{"compound": "O vacancy near the interface of the (001) face of monoclinic HfO2 on amorphous SiO2", "system": "6.0 Å into the amorphous SiO2 from interface 1, total charge 0, reaction: Si-Si + H2 → Si-H + H-Si", "method": "HSE06 + transition-state theory with a kT/h prefactor", "remark": "one path at one site in one model; an end point may not be fully relaxed; the path dips below its start; the reactants have a lower arrangement; not checked against measurements", "log10 of the forward rate constant (s⁻¹) from the ZPE-corrected barrier at 125 °C": -19.1, "log10 of the forward rate constant (s⁻¹) from the ZPE-corrected barrier at 400 °C": -5.8}
{"compound": "oxygen vacancy close to the interface between amorphous Al2O3 and (-201) β-Ga2O3", "system": "0.7 Å into the amorphous Al2O3 from interface 2, total charge 0, reaction: the O vacancy + H2 → 2 H on its cations", "method": "HISS + transition-state theory with a kT/h prefactor", "remark": "one path at one site in one model; not checked against measurements", "log10 of the forward rate constant (s⁻¹) from the ZPE-corrected barrier at 125 °C": 10.3, "log10 of the forward rate constant (s⁻¹) from the ZPE-corrected barrier at 400 °C": 11.6, "log10 of the reverse-reaction rate per second with zero-point vibrational energy correction, 125 °C": -14.4, "log10 of the reverse-reaction rate per second with zero-point vibrational energy correction, 400 °C": -3.0}